[r2SCAN] tetragonal Ni9SnSi2 in P4/mmm, #123: bulk modulus K = 218 GPa
[r2SCAN] rhombohedral LaMg2Au2Sn2 in R-3m, #166: bulk modulus K = 74 GPa
[r2SCAN] tetragonal CuAu4Al3 in I4/mmm, #139: bulk modulus K = 146 GPa
[r2SCAN+rVV10] 2H-WTe2 in P63/mmc, #194: bulk modulus K = 40 GPa
[r2SCAN] RhRuF6 in R-3: bulk modulus K = 60 GPa
[r2SCAN] tetragonal MgPd9Al2 in P4/mmm, #123: bulk modulus K = 166 GPa
[r2SCAN] tetragonal NiRhAs in P4/nmm, #129: bulk modulus K = 208 GPa
[r2SCAN] orthorhombic Ta4VB6 in Cmmm, #65: bulk modulus K = 297 GPa
[r2SCAN] Co5Ni in C2/m: bulk modulus K = 209 GPa
[r2SCAN] tetragonal RhIr4Al5 in P4/mmm, #123: bulk modulus K = 245 GPa
[r2SCAN] tetragonal WCrAsO in P4/nmm, #129: bulk modulus K = 118 GPa
[r2SCAN] hexagonal Sr3PdSn3Ge2 in P-62m, #189: bulk modulus K = 53 GPa